First-principles data

Within r2SCAN meta-GGA, a Zn atom (bonded to 4 O; 3.46 Å from the defect) at interstitial H (charge -1; as a hydroxyl; nearest metals Zn at 2.4 Å, Zn at 2.4 Å, Ga at 2.5 Å, In at 2.9 Å and Ga at 2.9 Å) in a-InGaZnO$_4$ (low density, 5.53 g/cc) (remark: such values missed their lab check; a learned potential made the glass; metals trap two of the electrons, and in HSE06 such forms are almost never as stable as charge +1; includes a lasting rearrangement of the glass) is found to have a ⁶⁷Zn C_Q of 17.1 MHz and an electric field gradient asymmetry parameter of 0.75.